Ba$_{2}$HfSnO$_{6}$ (No. 225) by r2SCAN meta-GGA -> rms displacement along one axis at 0 K (Ba) 0.035 Å, rms displacement along one axis at 0 K (Hf) 0.026 Å, rms displacement along one axis at 0 K (Sn) 0.028 Å, rms displacement along one axis at 0 K (O) 0.059 Å
Sc$_{3}$PdAu$_{2}$In$_{3}$ (No. 189) by r2SCAN meta-GGA -> rms displacement along one axis at 0 K (Sc) 0.048 Å, rms displacement along one axis at 0 K (Pd) 0.039 Å, rms displacement along one axis at 0 K (Au) 0.035 Å, rms displacement along one axis at 0 K (In) 0.038 Å
Pb$_{2}$CdTeO$_{6}$ (No. 15) by r2SCAN meta-GGA -> rms displacement along one axis at 0 K (Pb) 0.036 Å, rms displacement along one axis at 0 K (Cd) 0.038 Å, rms displacement along one axis at 0 K (Te) 0.029 Å, rms displacement along one axis at 0 K (O) 0.062 Å
NiSi2P3 (Imm2) by r2SCAN meta-GGA -> rms displacement along one axis at 0 K (Ni) 0.043 Å, rms displacement along one axis at 0 K (Si) 0.048 Å, rms displacement along one axis at 0 K (P) 0.047 Å
ScZr6N8 (Fm-3m) by r2SCAN meta-GGA -> rms displacement along one axis at 0 K (Sc) 0.036 Å, rms displacement along one axis at 0 K (Zr) 0.033 Å, rms displacement along one axis at 0 K (N) 0.051 Å
LaNiSn2 (Cmcm) by r2SCAN meta-GGA -> rms displacement along one axis at 0 K (La) 0.037 Å, rms displacement along one axis at 0 K (Ni) 0.045 Å, rms displacement along one axis at 0 K (Sn) 0.038 Å
(NH$_{4}$)$_{2}$S$_{2}$O$_{8}$ (No. 14) by r2SCAN+rVV10 -> rms displacement along one axis at 0 K (N) 0.076 Å, rms displacement along one axis at 0 K (H) 0.163 Å, rms displacement along one axis at 0 K (S) 0.050 Å, rms displacement along one axis at 0 K (O) 0.072 Å
BaYGe4N7 (P63mc) by r2SCAN meta-GGA -> rms displacement along one axis at 0 K (Ba) 0.038 Å, rms displacement along one axis at 0 K (Y) 0.034 Å, rms displacement along one axis at 0 K (Ge) 0.034 Å, rms displacement along one axis at 0 K (N) 0.056 Å
Y2AgF7 (R-3m) by r2SCAN meta-GGA -> rms displacement along one axis at 0 K (Ag) 0.047 Å, rms displacement along one axis at 0 K (Y) 0.037 Å, rms displacement along one axis at 0 K (F) 0.068 Å
Cu$_{6}$CrO$_{8}$ (No. 200) by r2SCAN+U -> rms displacement along one axis at 0 K (Cu) 0.039 Å, rms displacement along one axis at 0 K (Cr) 0.039 Å, rms displacement along one axis at 0 K (O) 0.054 Å
SrSc2Si3O10 (P21/m) by r2SCAN meta-GGA -> rms displacement along one axis at 0 K (Sr) 0.041 Å, rms displacement along one axis at 0 K (Sc) 0.041 Å, rms displacement along one axis at 0 K (Si) 0.040 Å, rms displacement along one axis at 0 K (O) 0.056 Å
YAlTiO$_{5}$ (No. 55) by r2SCAN meta-GGA -> rms displacement along one axis at 0 K (Y) 0.035 Å, rms displacement along one axis at 0 K (Al) 0.042 Å, rms displacement along one axis at 0 K (Ti) 0.036 Å, rms displacement along one axis at 0 K (O) 0.053 Å
CeAu2Al2 (P4/nmm) by r2SCAN meta-GGA -> rms displacement along one axis at 0 K (Ce) 0.037 Å, rms displacement along one axis at 0 K (Au) 0.035 Å, rms displacement along one axis at 0 K (Al) 0.053 Å
orthorhombic LiO$_{2}$ by r2SCAN meta-GGA -> rms displacement along one axis at 0 K (Li) 0.087 Å, rms displacement along one axis at 0 K (O) 0.065 Å
Ca$_{2}$GaVO$_{6}$ (No. 14) by r2SCAN meta-GGA -> rms displacement along one axis at 0 K (Ca) 0.049 Å, rms displacement along one axis at 0 K (Ga) 0.036 Å, rms displacement along one axis at 0 K (V) 0.038 Å, rms displacement along one axis at 0 K (O) 0.056 Å
Cs$_{2}$Li$_{2}$SiO$_{4}$ (No. 2) by r2SCAN meta-GGA -> rms displacement along one axis at 0 K (Cs) 0.046 Å, rms displacement along one axis at 0 K (Li) 0.081 Å, rms displacement along one axis at 0 K (Si) 0.045 Å, rms displacement along one axis at 0 K (O) 0.063 Å
Zn$_{2}$PtO$_{4}$ (No. 95) by r2SCAN meta-GGA -> rms displacement along one axis at 0 K (Zn) 0.041 Å, rms displacement along one axis at 0 K (Pt) 0.025 Å, rms displacement along one axis at 0 K (O) 0.051 Å
Ga$_{3}$O$_{3}$(PO$_{4}$) (No. 160) by r2SCAN meta-GGA -> rms displacement along one axis at 0 K (Ga) 0.036 Å, rms displacement along one axis at 0 K (P) 0.039 Å, rms displacement along one axis at 0 K (O) 0.057 Å
Mo (Im-3m) by r2SCAN meta-GGA -> rms displacement along one axis at 0 K (Mo) 0.031 Å
hexagonal YPO$_{4}$ by r2SCAN meta-GGA -> rms displacement along one axis at 0 K (Y) 0.036 Å, rms displacement along one axis at 0 K (P) 0.040 Å, rms displacement along one axis at 0 K (O) 0.059 Å
Mg$_{3}$ZnO$_{4}$ (No. 65) by r2SCAN meta-GGA -> rms displacement along one axis at 0 K (Mg) 0.047 Å, rms displacement along one axis at 0 K (Zn) 0.040 Å, rms displacement along one axis at 0 K (O) 0.052 Å
MgZr4O9 (C2/m) by r2SCAN meta-GGA -> rms displacement along one axis at 0 K (Mg) 0.053 Å, rms displacement along one axis at 0 K (Zr) 0.032 Å, rms displacement along one axis at 0 K (O) 0.053 Å
half-Heusler MgCuBi by r2SCAN meta-GGA -> rms displacement along one axis at 0 K (Mg) 0.064 Å, rms displacement along one axis at 0 K (Cu) 0.048 Å, rms displacement along one axis at 0 K (Bi) 0.033 Å
Ba$_{3}$ZnSb$_{2}$O$_{9}$ (No. 164) by r2SCAN meta-GGA -> rms displacement along one axis at 0 K (Ba) 0.034 Å, rms displacement along one axis at 0 K (Zn) 0.042 Å, rms displacement along one axis at 0 K (Sb) 0.028 Å, rms displacement along one axis at 0 K (O) 0.060 Å
Zn$_{4}$Ta$_{2}$O$_{9}$ (No. 165) by r2SCAN meta-GGA -> rms displacement along one axis at 0 K (Zn) 0.044 Å, rms displacement along one axis at 0 K (Ta) 0.028 Å, rms displacement along one axis at 0 K (O) 0.055 Å
Mn5Fe (Cmmm) by r2SCAN meta-GGA -> rms displacement along one axis at 0 K (Mn) 0.044 Å, rms displacement along one axis at 0 K (Fe) 0.042 Å
Dy$_{2}$Co(SO$_{4}$)$_{2}$(TeO$_{3}$)$_{2}$ (No. 2) by r2SCAN+U -> rms displacement along one axis at 0 K (Dy) 0.032 Å, rms displacement along one axis at 0 K (Co) 0.041 Å, rms displacement along one axis at 0 K (Te) 0.034 Å, rms displacement along one axis at 0 K (S) 0.042 Å, rms displacement along one axis at 0 K (O) 0.061 Å
Y$_{4}$C$_{7}$ (No. 14) by r2SCAN meta-GGA -> rms displacement along one axis at 0 K (Y) 0.037 Å, rms displacement along one axis at 0 K (C) 0.058 Å
Sr5V3O12Cl (P63/m) by r2SCAN meta-GGA -> rms displacement along one axis at 0 K (Sr) 0.043 Å, rms displacement along one axis at 0 K (V) 0.040 Å, rms displacement along one axis at 0 K (O) 0.066 Å, rms displacement along one axis at 0 K (Cl) 0.062 Å
NaMnF4 (P21/c) by r2SCAN+U -> rms displacement along one axis at 0 K (Na) 0.067 Å, rms displacement along one axis at 0 K (Mn) 0.042 Å, rms displacement along one axis at 0 K (F) 0.067 Å
MgGa$_{2}$Te$_{4}$ (No. 166) by r2SCAN+rVV10 -> rms displacement along one axis at 0 K (Mg) 0.066 Å, rms displacement along one axis at 0 K (Ga) 0.047 Å, rms displacement along one axis at 0 K (Te) 0.043 Å
aurostibite (AuSb$_{2}$) by r2SCAN meta-GGA -> rms displacement along one axis at 0 K (Au) 0.035 Å, rms displacement along one axis at 0 K (Sb) 0.039 Å